Computed values

Task: estimate the DFT (PBE) result for WTi2V2C5 (R3m).
Answer: E_form -0.55 eV atom⁻¹

Q: What does DFT (PBE) give for Co3Ni2Cu (P-3m1)?
A: The E_form is 0.01 eV atom⁻¹.

Q: What does SevenNet-0 (machine-learned potential) give for Mg₆ZnS₇ (R3̄m, rhombohedral)?
A: The E_form is -1.29 eV atom⁻¹.

Q: What does DFT-LDA give for AlBN₂ (P6̄m2, hexagonal) (remark: doubtful: it includes the strain energy of another functional's geometry)?
A: The E_form is -0.73 eV atom⁻¹.

Task: estimate the optB88-vdW result for Zn₇S₄Se₃ (R3m, rhombohedral).
Answer: E_form -0.85 eV atom⁻¹

Task: estimate the DFT (PBE) result for La₃RuAl₂O₉ (P4/mmm, tetragonal) (remark: doubtful: it includes the strain energy of another functional's geometry).
Answer: E_form -2.81 eV atom⁻¹

Q: What does DFT (PBEsol) give for Al5InGa2P2As6 (Pm)?
A: The E_form is -0.39 eV atom⁻¹.

Task: estimate the DFT (PBEsol) result for Si₃GeO₈ (C2/m, monoclinic).
Answer: E_form -2.52 eV atom⁻¹

Q: What does optB88-vdW give for NaLiO (P6₃/mmc, hexagonal)?
A: The E_form is -1.73 eV atom⁻¹.

In the lab, RuSi (phase not stated) shows a formation enthalpy of -84.098 kJ/mol, or -0.43581 eV/atom.
Q: What does DFT (PBE) give for CsCl-type RuSi (Pm-3m)?
A: The E_form is -0.63 eV atom⁻¹.

Q: What does DFT (PBE) give for TiMoC₂ (P4/mmm, tetragonal) (remark: doubtful: it includes the strain energy of another functional's geometry)?
A: The E_form is -0.47 eV atom⁻¹.

Q: What does DFT (PBE) give for Ti2CuAl (P4/mmm)?
A: The E_form is -0.24 eV atom⁻¹.

Task: estimate the DFT (PBE) result for LiInTaP₃ (Ama2, orthorhombic) (remark: doubtful: it includes the strain energy of another functional's geometry).
Answer: E_form -0.18 eV atom⁻¹

Q: What does revPBE give for titanium(II) fluoride (Fm3̄m, cubic) (remark: doubtful: it includes the strain energy of another functional's geometry)?
A: The E_form is -2.54 eV atom⁻¹.

Q: What does MS2 give for Ag₄AsBr (R3̄m, rhombohedral) (remark: doubtful: it includes the strain energy of another functional's geometry)?
A: The E_form is 0.12 eV atom⁻¹.

Task: estimate the DFT (PBE) result for Sn₂SiC (Pmm2, orthorhombic).
Answer: E_form 0.46 eV atom⁻¹

Q: What does PET-MAD-S 1.6 (machine-learned potential) give for BaSrF₂Br₂ (R3̄m, rhombohedral)?
A: The E_form is -3.18 eV atom⁻¹.

Task: estimate the rVV10 result for GeScGaS₄ (R3m, rhombohedral).
Answer: E_form -1.04 eV atom⁻¹

Q: What does AM05 give for CoRuSi4 (P4/mmm) (remark: doubtful: it includes the strain energy of another functional's geometry)?
A: The E_form is -0.47 eV atom⁻¹.

Q: What does PBE+U give for CdFeNi₄O₈ (F4̄3m, cubic)?
A: The E_form is -1.19 eV atom⁻¹.

Task: estimate the DFT (PBEsol) result for K4PtNiH4 (P4/mmm).
Answer: E_form -0.13 eV atom⁻¹

Task: estimate the rSCAN result for HfZrTiSe₆ (R3, rhombohedral) (remark: doubtful: it includes the strain energy of another functional's geometry).
Answer: E_form -1.45 eV atom⁻¹

Q: What does DFT (r2SCAN) give for wurtzite SiGe (P63mc) (remark: doubtful: it includes the strain energy of another functional's geometry)?
A: The E_form is 0.04 eV atom⁻¹.

Task: estimate the PET-OMat-S (machine-learned potential) result for W₃Mo₅N₈ (Pmm2, orthorhombic) (ordered, space group Pmm2, 44% unlike pairs).
Answer: E_form -0.40 eV atom⁻¹